Simulation summary

compound, space group, system, theory, remark, result
Al3Hf, I4/mmm, "free-standing 0.44 nm diameter [001] nanowire, D022 structure, 8 atoms per repeat, as Al6Hf2, 300 K, current along the wire", r2SCAN, "not checked against measurements; partly reconstructed from the ideal cut; magnetic here, unlike the bulk, perhaps spuriously", ballistic conductance 1.03 G₀; ballistic conductance normalised to cross-sectional area 0.520 ×10¹⁵ S/m²; ballistic conductance per unit area relative to bulk 1.10; conductivity relative to bulk at the same constant relaxation time 0.898; majority-spin ballistic conductance fraction G_maj/(G_maj + G_min) 49 %
Al3 Os2, "I4/mmm, #139", "isolated [110] nanowire with a diameter of 0.99 nm, made, wire stoichiometry Al₁₅Os₁₀, 25 atoms in the 1D unit cell, temperature 300 K, axial current flow", PBEsol + non-self-consistent spin-orbit coupling on rescaled r²SCAN geometries, not checked against measurements; partly reconstructed from the ideal cut; functionals differ widely on its moments, ballistic conductance 3.82 G₀; ballistic conductance normalised to cross-sectional area 0.381 ×10¹⁵ S/m²; ballistic conductance per unit area relative to bulk 0.687; conductivity relative to bulk at the same constant relaxation time 0.312